Calculated properties

Q: What does PBEsol on r2SCAN+rVV10 geometries give for a rutile TiO2/ZrO2 (101) superlattice (unstressed stack of alternating 1- and 3-cation-plane slabs, Pc space group, ideal rutile coordinate system) (remark: this method missed its lab check)?
A: The high-frequency dielectric constant along a is 5.26, the b-axis optical permittivity is 5.37 and the high-frequency dielectric constant along c is 6.03.

Q: What does HSE06-D3(BJ)//r2SCAN+rVV10 give for the reaction O-SiH(NMe2)2* + H2O → O-Si(NMe2)2(OH)* + H2 (co-reactant's ligand exchange; following O-H* + SiH(NMe2)3 → O-SiH(NMe2)2* + HNMe2; the grafted Si is bonded to one O of the surface) on OH-terminated α-cristobalite SiO2(101) with 4.9 OH nm⁻² as single silanols (1.63 nm² supercell) (remark: not checked against measurements)?
A: The adsorption energy prior to reaction (negative values indicate binding) is -0.68 eV, the overall reaction energy ΔE (isolated reactants → isolated products) is -0.99 eV, the final-state energy with the by-product desorbed, referenced to the isolated reactants (best site found) is -1.13 eV and the pre-desorption reaction energy E_rxn (vs. separated reactants) is -0.58 eV.

Task: estimate the r2SCAN ΔSCF on r2SCAN+rVV10 geometries result for a C atom (in C2H6HfN; bonded to 3 H and N; one of 2 alike) of the adsorbed product of the step O-H* + (O)2Hf(NMe2)2* → (O)3Hf(NMe2)* + HNMe2 (earlier: Hf(NMe2)4 binds at O-H and loses NMe2 as HNMe2, then the grafted group loses NMe2 as HNMe2 to another O-H) on hydroxylated monoclinic HfO2(001), with 7.6 bridging OH per nm² (coverage 0.95 per nm²) (remark: its lab check passed, but had no case like this; the product may have lower forms).
Answer: binding energy Eb of the carbon 1s level with respect to the vacuum level of the surface without adsorbates (calibrated to one measured line) 290.19 eV

Q: What does PBE0-D3(BJ) on r2SCAN+rVV10 geometries give for the reaction Al-O + H2 → Al-H + H-O of one molecule with one Al-O bond in a-Al2SiO5 (mean of representative bonds, n = 3) (remark: barely checked against measurements; a learned potential made the glass; probably about 0.2 eV too low, to judge by coupled cluster on molecules; the search is unsure in glasses with a metal; many such bonds gave no path; at some sites the attacked bond doesn't fully break; at some sites a higher saddle may lie on the way)?
A: The energy of the transition state with respect to the separated reactants (free molecule and glass) is 2.51 eV.

Task: estimate the RPBE//rev-vdW-DF2 result for SiH3SiH2 adsorbed on Ni-terminated δ-Ni2Si(100) (axes b < a < c) precovered with 13.4 Si per nm² (surface cell area 1.05 nm²) (remark: the same calculation in rev-vdW-DF2 missed its lab check on clean surfaces; the surface itself rearranges).
Answer: ΔE_form (ref. SiH4(g) and H2(g)) -0.40 eV

Task: estimate the LC-ωPBE-D3(BJ)/SMD//B3LYP-D4 result for the aqueous cleavage of the Si-Ge bond of Si(OH)F2-GeH3 (a cluster model of SiGe) by water (3 further explicit waters, in pure water, associative path) (remark: this method missed its lab check; in ωB97M-V/SMD it lies below a neighboring minimum, so is no barrier from that side).
Answer: Gibbs energy ΔG of transition state 3 (involving 2 hydrogen transfers) at 25 °C referenced to the reactants at infinite separation 64.2 kJ/mol

Task: estimate the PBEsol on rescaled r2SCAN geometries result for the bound vacancy–fluorine pair in cubic vanadium [Im-3m] (relative to the vacancy-free host, F adjacent to 5 V, HF as F source and H2 as by-product) (remark: not checked against measurements; run without spin, though r2SCAN would give the crystal moments).
Answer: E_sol (no ZPE) 1.88 eV and solution energy including r2SCAN zero-point energy 1.83 eV

Q: What does r²SCAN give for an O atom (bonded to 4 In; 3.80 Å from the defect) at interstitial H (charge -1; as H on metal; nearest metals Zn at 1.7 Å, In at 1.8 Å, Ga at 2.8 Å, In at 3.3 Å and In at 3.4 Å) in amorphous multicomponent oxide with In, Ga and Zn cations in a mole ratio of 4:1:1 (remark: such values missed their lab check; a learned potential made the glass; usually not the lowest form at this charge)?
A: The oxygen-17 quadrupolar coupling C_Q is -2.08 MHz and the EFG asymmetry parameter η is 0.76.

Task: estimate the r2SCAN+rVV10//rev-vdW-DF2 result for the reaction AlH3(N(CH3)3)* → AlH2(N(CH3)3)* + H* on Ru(0001) precovered with 2.5 acac per nm² (1.59 nm² cell, acac: acetylacetonate) (remark: the same calculation in rev-vdW-DF2 missed its lab check on clean surfaces' barriers; the clean surface's cell may differ in width).
Answer: change in transition-state energy from the clean surface, with both energies relative to the gas 1.27 eV

Task: estimate the HSE06//r2SCAN+rVV10 result for the surface obtained from hydroxylated MgO(111) (13.1 bridging OH per nm²) by 3.3 OH-to-Br substitutions per nm² (0.92 nm² surface cell).
Answer: E_HOMO of the slab's top half (vs. vacuum level) -6.96 eV

Q: What does HSE give for the N_C–V_C center in cubic carbon [Fd-3m] (spin magnetic moments of 0 and 1 μB in charge states +1 and 0, respectively) (remark: may be a broken-symmetry spin state; such values missed their lab check)?
A: The reorganization energy in charge state +1, from the optimized geometry of charge state 0 is 0.12 eV, the Huang–Rhys factor for lattice relaxation after the charge-state change 0 → +1, evaluated in charge state +1 is 1.5, the effective harmonic phonon energy of the q = +1 potential energy curve in the +1/0 configuration coordinate diagram is 81 meV, the reorganization energy in charge state 0, from the optimized geometry of charge state +1 is 0.13 eV, the Huang–Rhys factor for lattice relaxation after the charge-state change +1 → 0, evaluated in charge state 0 is 1.5 and the effective harmonic phonon energy of the q = 0 potential energy curve in the +1/0 configuration coordinate diagram is 84 meV.

Q: What does LAK on r2SCAN geometries give for a Zn atom (bonded to 5 O; 3.85 Å from the defect) at interstitial H (charge -1; as H on metal; nearest metals Zn at 1.6 Å, In at 1.9 Å, In at 2.8 Å, Ga at 3.1 Å and In at 3.4 Å) in amorphous multicomponent oxide with In, Ga and Zn cations in a mole ratio of 3:2:1 (remark: such values missed their lab check; a learned potential made the glass; usually not the lowest form at this charge; includes a lasting rearrangement of the glass)?
A: The C_Q (e²qQ/h) of ⁶⁷Zn is -11.7 MHz.